1. V₄Mo₃Tc [Pmmm, orthorhombic], (120) facet: r²SCAN E_surf 2.93 J m-2
2. VMnCo3Si [R3m], (11-20) surface: r²SCAN E_surf 2.26 J m-2
3. Cs₃InSb₂ [Ibam, orthorhombic]: HSE computed bandgap energy 1.24 eV
4. Mg₆O₅(O₂) [P-3m1, trigonal]: HSE computed bandgap energy 5.33 eV
5. Tb₃SbSe₃ [I4₁32, cubic]: r2SCAN+rVV10 (remark: 4f moments left out) magnetic moment per atom 0.00 μ_B/atom
6. NaLiMg₄GaAlTe₈ [P-42m, tetragonal]: r2SCAN+rVV10 ΔEf -0.88 eV atom⁻¹
7. HgCd₃₅Te₂₈Se₈ [P-4m2, tetragonal]: r2SCAN+rVV10 modulus of rigidity (G) 13 GPa, E-modulus 36 GPa
8. AuIn₂AlAs₂Te₂ [P-4m2, tetragonal]: r2SCAN+rVV10 ΔEf -0.33 eV atom⁻¹
9. Ca3PtO6 [R-3], (11-20) surface: r²SCAN (remark: perhaps lowered by a distortion) E_surf 1.23 J m-2
10. Ta₂Mo₇S₂ [I4/mmm, tetragonal]: r2SCAN+rVV10 magnetic moment per atom 0.00 μ_B/atom
11. KVTeO₅ [P2₁/c, monoclinic]: r2SCAN+rVV10 modulus of rigidity (G) 25 GPa, E-modulus 63 GPa
12. CoNi₃Al₄ [Im-3m, cubic]: r²SCAN modulus of rigidity (G) 97 GPa, E-modulus 246 GPa
13. BeGaAsTe [Pmn2₁, orthorhombic]: r2SCAN+rVV10 ΔEf -0.44 eV atom⁻¹
14. Ni₂PtAl₂Si [P-3m1, trigonal]: r²SCAN mean atomic volume 12.5 A^3/atom
15. Ta3Co3GaSb2 [Imm2], (010) surface, no spin: r²SCAN electron work function 4.57 eV
16. tetragonal Ba₂YTaO₆: r²SCAN ΔEf -3.48 eV atom⁻¹
17. Ti3Ta2Ir3O [P63/mcm], (10-11) surface: GGA-PBEsol electron work function 4.03 eV
18. Sc₂Hf₂CN₃ [R-3m, rhombohedral], (01-12) facet: r²SCAN E_surf 1.56 J m-2
19. Ba₂CaGa₂N₄ [Pnna, orthorhombic]: r2SCAN+rVV10 bulk modulus B 85 GPa
20. CsGa₂RuO₆ [Cmcm, orthorhombic]: r2SCAN+rVV10 mean atomic volume 16.1 A^3/atom
21. Ni₂Pt₂B [P6₃/mmc, hexagonal]: r²SCAN mass density 14.67 g cm⁻³, signed distance to the hull of all other phases (positive above) 127 meV atom⁻¹, atomization energy per atom 5.48 eV atom⁻¹, DOS at EF 0.81 per eV per atom
22. Mg₂InSbO₆ [R3, rhombohedral]: r2SCAN+rVV10 mass density 5.67 g cm⁻³, signed distance to the hull of all other phases (positive above) 7 meV atom⁻¹, atomization energy per atom 4.92 eV atom⁻¹ [lab value: Mg2InSbO6 (rhombohedral Mg3TeO6 type, R-3): density = 5.43 g/cm³ (X-ray density)]
23. Li₂PdSn [F-43m, cubic], (110) facet: r²SCAN (remark: on (110), next to Pd) kinetic barrier to dissociative adsorption of H₂ gas with the r2SCAN meta-GGA 0.26 eV, r2SCAN TS energy for H₂ dissociation relative to the gas-phase molecule and clean surface 0.26 eV
24. Sc₂Ta₃Ge₄ [Pnma, orthorhombic], (011) facet: r²SCAN E_surf 1.92 J m-2
25. ZnCl₂ [P2₁/c, monoclinic]: r2SCAN+rVV10 magnetic moment per atom 0.00 μ_B/atom
26. AgNbO₃ [R3c, rhombohedral]: r²SCAN ΔEf -2.08 eV atom⁻¹
27. Mg2Sc2O5 [Cmcm]: r²SCAN mass density 3.89 g cm⁻³, atomization energy per atom 6.24 eV atom⁻¹
28. Mg₈PtCd₇Sn₁₆P₃₂ [P-4, tetragonal]: HSEsol magnetic moment per atom 0.00 μ_B/atom
29. AcPd₂Pb [Pmma, orthorhombic]: r²SCAN ΔEf -0.77 eV atom⁻¹
30. Mg2AsCl [I-42d], (112) surface: r2SCAN+rVV10 E_surf 0.49 J m-2
31. La3ThRu6Os2 [R-3m]: r²SCAN magnetic moment per atom 0.00 μ_B/atom
32. HfNi₂Zn₃ [P6/mmm, hexagonal], (11-21) facet, NM calculation: r²SCAN electron work function 4.31 eV